First-principles data

BaLa2O7Sc2 (P42/mnm) by r2SCAN meta-GGA -> vibrational Helmholtz free energy at 50 K 54 meV per atom, vibrational Helmholtz free energy at 100 K 51 meV per atom, vibrational Helmholtz free energy at 200 K 40 meV per atom, vibrational Helmholtz free energy at 298 K 20 meV per atom, vibrational Helmholtz free energy at 600 K -81 meV per atom, vibrational Helmholtz free energy at 1000 K -271 meV per atom
SrYScTe4 (P2/m) by r2SCAN+rVV10 -> vibrational Helmholtz free energy at 50 K 20 meV per atom, vibrational Helmholtz free energy at 100 K 14 meV per atom, vibrational Helmholtz free energy at 200 K -13 meV per atom, vibrational Helmholtz free energy at 298 K -52 meV per atom, vibrational Helmholtz free energy at 600 K -214 meV per atom, vibrational Helmholtz free energy at 1000 K -490 meV per atom
scacchite (Cl2Mn) (R-3m) by r2SCAN+U+rVV10 -> vibrational Helmholtz free energy at 50 K 31 meV per atom, vibrational Helmholtz free energy at 100 K 27 meV per atom, vibrational Helmholtz free energy at 200 K 8 meV per atom, vibrational Helmholtz free energy at 298 K -22 meV per atom, vibrational Helmholtz free energy at 600 K -156 meV per atom, vibrational Helmholtz free energy at 1000 K -393 meV per atom
ordered CoGa0.2Al0.8 (P4/mmm) by r2SCAN meta-GGA -> vibrational Helmholtz free energy at 50 K 49 meV per atom, vibrational Helmholtz free energy at 100 K 48 meV per atom, vibrational Helmholtz free energy at 200 K 39 meV per atom, vibrational Helmholtz free energy at 298 K 20 meV per atom, vibrational Helmholtz free energy at 600 K -76 meV per atom, vibrational Helmholtz free energy at 1000 K -261 meV per atom
AlLa3S6 (Cmc21) by r2SCAN+rVV10 -> vibrational Helmholtz free energy at 50 K 37 meV per atom, vibrational Helmholtz free energy at 100 K 34 meV per atom, vibrational Helmholtz free energy at 200 K 17 meV per atom, vibrational Helmholtz free energy at 298 K -10 meV per atom, vibrational Helmholtz free energy at 600 K -135 meV per atom, vibrational Helmholtz free energy at 1000 K -359 meV per atom
B2O5SrZn (C2) by r2SCAN meta-GGA -> vibrational Helmholtz free energy at 50 K 95 meV per atom, vibrational Helmholtz free energy at 100 K 94 meV per atom, vibrational Helmholtz free energy at 200 K 84 meV per atom, vibrational Helmholtz free energy at 298 K 68 meV per atom, vibrational Helmholtz free energy at 600 K -11 meV per atom, vibrational Helmholtz free energy at 1000 K -166 meV per atom
AlAsS3 (C2/m) by r2SCAN+rVV10 -> vibrational Helmholtz free energy at 50 K 44 meV per atom, vibrational Helmholtz free energy at 100 K 41 meV per atom, vibrational Helmholtz free energy at 200 K 25 meV per atom, vibrational Helmholtz free energy at 298 K 1 meV per atom, vibrational Helmholtz free energy at 600 K -116 meV per atom, vibrational Helmholtz free energy at 1000 K -328 meV per atom
F2Mn2OSe2Sr2 (I4/mmm) by r2SCAN meta-GGA -> vibrational Helmholtz free energy at 50 K 33 meV per atom, vibrational Helmholtz free energy at 100 K 30 meV per atom, vibrational Helmholtz free energy at 200 K 11 meV per atom, vibrational Helmholtz free energy at 298 K -18 meV per atom, vibrational Helmholtz free energy at 600 K -150 meV per atom, vibrational Helmholtz free energy at 1000 K -385 meV per atom